MnFe4 (Fmmm), (010) surface, 5.9 Å film by GGA-PBEsol (remark: doubtful) → N(E) within ~0.2 eV of E_F 1.228 states/eV per atom, spin polarisation of the electronic states near the Fermi level -9.00 %, maximum spin magnetic moment on a single atom 2.564 Bohr magnetons
ThCr2Si2-type BaRu₂As₂(101) slab, 11.8 Å slab by r²SCAN → N(E) within ~0.2 eV of E_F 0.562 states/eV per atom
Cs2TcBr6, (110) film, about 11 Å thick (on the ordered crystal's own axes), with Cl for the outermost Br by r²SCAN → N(E) within ~0.2 eV of E_F 1.534 states/eV per atom
RuPt (R3̄m) by r2SCAN+rVV10 → N(E) within ~0.2 eV of E_F 1.350 states/eV per atom, mean carrier speed at the Fermi energy 4.477 10⁵ m/s
Zr2PdH2 (I4/mmm) by r²SCAN → N(E) within ~0.2 eV of E_F 0.653 states/eV per atom
CuInSn (F4̄3m) by GAM → N(E) within ~0.2 eV of E_F 0.358 states/eV per atom, mean carrier speed at the Fermi energy 11.54 10⁵ m/s
V2Pt (Fmmm), (001) surface, 11.7 Å film by optB88-vdW → N(E) within ~0.2 eV of E_F 1.446 states/eV per atom
AuNiBi2 (P-3m1), (10-10) surface, 15.0 Å film by GGA-PBEsol (remark: doubtful) → N(E) within ~0.2 eV of E_F 0.489 states/eV per atom
TaPt₈(110) slab (I4/mmm), 17.7 Å slab by GGA-PBEsol → N(E) within ~0.2 eV of E_F 0.947 states/eV per atom
TaPdZn2 (P4/mmm), (110) surface, 10.1 Å film by HSE → N(E) within ~0.2 eV of E_F 0.440 states/eV per atom
RhPtGe2 (Pmn21), (010) surface, 16.6 Å film by r²SCAN → N(E) within ~0.2 eV of E_F 0.397 states/eV per atom
AgCuSn(110) slab (F4̄3m), 8.6 Å slab by r²SCAN (remark: doubtful) → N(E) within ~0.2 eV of E_F 0.298 states/eV per atom
In₅NAs₃Sb (R3m) by HSE → N(E) within ~0.2 eV of E_F 0.073 states/eV per atom
YAg₈ (I4/mmm) by r²SCAN → N(E) within ~0.2 eV of E_F 0.395 states/eV per atom
La2Pd2Sn, (100) film, about 12 Å thick (on the ordered crystal's own axes) by HSE → N(E) within ~0.2 eV of E_F 0.434 states/eV per atom
CoPtNi3 (I4mm), (110) surface, 7.3 Å film by HISS → N(E) within ~0.2 eV of E_F 0.212 states/eV per atom, spin polarisation of the electronic states near the Fermi level 36.52 %, maximum spin magnetic moment on a single atom 2.284 Bohr magnetons
Pd₃Ni₇ (C2/m) by HSE03 → N(E) within ~0.2 eV of E_F 0.350 states/eV per atom, spin polarisation of the electronic states near the Fermi level -42.29 %, maximum spin magnetic moment on a single atom 1.186 Bohr magnetons
Nb₂CoSi₂(010) slab (C2/m), 7.3 Å slab by GGA-PBEsol → N(E) within ~0.2 eV of E_F 0.876 states/eV per atom
Ba3Pd3Cu (C2/m), (001) surface, 14.9 Å film by DFT-LDA → N(E) within ~0.2 eV of E_F 0.331 states/eV per atom
Y₆CSe₃S₂(010) slab (C2/m), 17.4 Å slab by BEEF-vdW → N(E) within ~0.2 eV of E_F 0.541 states/eV per atom
BaNi₃(112̄0) slab (R3̄m), 10.2 Å slab by r2SCAN+rVV10 (remark: doubtful: the cells may be in different spin or electronic states, so their differences needn't come from the stated change) → N(E) within ~0.2 eV of E_F 1.095 states/eV per atom
Ni₂AgCu₅(110) slab (Pmm2), 10.4 Å slab by r²SCAN → N(E) within ~0.2 eV of E_F 0.541 states/eV per atom
Ni₃AgSn₃(010) slab (Cm), 6.1 Å slab by HSE → N(E) within ~0.2 eV of E_F 0.370 states/eV per atom
SrPuO₄(112̄0) slab (R3̄m), 7.8 Å slab by GGA-PBEsol (remark: doubtful) → N(E) within ~0.2 eV of E_F 0.671 states/eV per atom, spin polarisation of the electronic states near the Fermi level 100 %
Ru3Rh (Imm2), (100) surface, 6.7 Å film by r²SCAN → N(E) within ~0.2 eV of E_F 1.221 states/eV per atom
ZrMnPt2, (100) film, about 8 Å thick, with Ti for the outermost Mn by r²SCAN → N(E) within ~0.2 eV of E_F 0.731 states/eV per atom, spin polarisation of the electronic states near the Fermi level -17.13 %, maximum spin magnetic moment on a single atom 3.901 Bohr magnetons
Ti2TaNbN4 (I4/mmm) by HSEsol → N(E) within ~0.2 eV of E_F 0.358 states/eV per atom
ordered Ta₀.₂Nb₀.₈(001) slab (I4/m), 9.8 Å slab by GGA-PBEsol → N(E) within ~0.2 eV of E_F 0.983 states/eV per atom
Sc₄RhAu₂Ag (R3̄m) by r²SCAN → N(E) within ~0.2 eV of E_F 0.676 states/eV per atom
Ti2Mo3Si3 (Ibam), (010) surface, 9.7 Å film by vdW-DF3-opt1 → N(E) within ~0.2 eV of E_F 0.771 states/eV per atom
Zr₂AuGe₂(100) slab (P4/mbm), 10.2 Å slab by r²SCAN → N(E) within ~0.2 eV of E_F 0.634 states/eV per atom
LaPtAlSi₂(100) slab (I4mm), 13.0 Å slab by GGA-PBEsol → N(E) within ~0.2 eV of E_F 0.319 states/eV per atom